Computed values

Within rVV10, orthorhombic Pb2SnTiS6 (space group Pmm2, orthorhombic) is found to have a density of states within about 0.2 eV of the Fermi level of 0.117 states/eV per atom.

trigonal ordered Ga0.75Al0.25As (space group P3m1, trigonal) (+1.5% biaxial strain in the (0001) plane, other dimensions held) was studied in SevenNet-0 (machine-learned potential), where its energy relative to the unstrained cell equals 4.575 meV/atom and its mean in-plane stress, positive in tension equals 1.978 GPa.

Within AM05, rhombohedral AlBP2 (space group R3m, rhombohedral) (at 4.5 GPa) is found to have a calculated band gap of 0.21 eV.

Within HSE06+D3(BJ), tetragonal Rb2AuSbI6 (space group P4/mmm, tetragonal) is found to have a calculated band gap of 0.00 eV.